formula; symmetry; functional; result
Ni4IrGa5; P4/mmm; r²SCAN; ρλ along the worst axis 11.1 ×10⁻¹⁶ Ω m²
Sr8AgGa2; Cm; r²SCAN; "ρλ along the worst axis 72.4 ×10⁻¹⁶ Ω m²; current spin polarisation P 43 %"
Ba2PtSn2; C2/m; r²SCAN; ρλ along the worst axis 89.2 ×10⁻¹⁶ Ω m²
Ag8Zn4Bi; I4/mmm; r²SCAN; ρλ along the worst axis 16.6 ×10⁻¹⁶ Ω m²
Y2NbC2; C2/c; r²SCAN; ρλ along the worst axis 34.6 ×10⁻¹⁶ Ω m²
La3Y2Mg3; Immm; r²SCAN; "ρλ along the worst axis 36.3 ×10⁻¹⁶ Ω m²; current spin polarisation P -8 %"
LaMgAg2; R-3m; r²SCAN; ρλ along the worst axis 19.3 ×10⁻¹⁶ Ω m²
Ca3Ir2Si3; Cmcm; r²SCAN; ρλ along the worst axis 56.5 ×10⁻¹⁶ Ω m²
ScCo2AlC; Cmcm; r²SCAN; ρλ along the worst axis 21.2 ×10⁻¹⁶ Ω m²
LaMgIrIn3; Pmma; r²SCAN; ρλ along the worst axis 22.9 ×10⁻¹⁶ Ω m²
Rh2CoAl; P4/mmm; r²SCAN; "ρλ along the worst axis 22.6 ×10⁻¹⁶ Ω m²; current spin polarisation P 38 %"
NaMn3Br8; C2/m; r2SCAN+U+rVV10; "ρλ along the worst axis 439 ×10⁻¹⁶ Ω m²; current spin polarisation P 100 %"
Ag2Au3Ge; P21/m; r²SCAN; ρλ along the worst axis 22.8 ×10⁻¹⁶ Ω m²
ZrNbRh6; P63/mmc; r²SCAN; ρλ along the worst axis 10.5 ×10⁻¹⁶ Ω m²
CaNiGe; C2/m; r²SCAN; ρλ along the worst axis 29.0 ×10⁻¹⁶ Ω m²
Sm2Pd2Pb; P4/mbm; r²SCAN; ρλ along the worst axis 20.7 ×10⁻¹⁶ Ω m²
LaAl3Si2; P6/mmm; r²SCAN; ρλ along the worst axis 14.5 ×10⁻¹⁶ Ω m²
RhIrGa4; I41/amd; r²SCAN; ρλ along the worst axis 9.02 ×10⁻¹⁶ Ω m²
Sr3Ir8B6; Fmmm; r²SCAN; ρλ along the worst axis 42.2 ×10⁻¹⁶ Ω m²
La2Pd4AuAs3; P-4m2; r²SCAN; ρλ along the worst axis 42.1 ×10⁻¹⁶ Ω m²
Rh2GaSi; P4/mmm; r²SCAN; ρλ along the worst axis 17.6 ×10⁻¹⁶ Ω m²
Nb5Se8; C2/m; r²SCAN; "ρλ along the worst axis 94.4 ×10⁻¹⁶ Ω m²; current spin polarisation P 16 %"
Sr2Au6GaSn; Pmmn; r²SCAN; ρλ along the worst axis 26.3 ×10⁻¹⁶ Ω m²
Pd2RhS4; Imma; r²SCAN; ρλ along the worst axis 26.6 ×10⁻¹⁶ Ω m²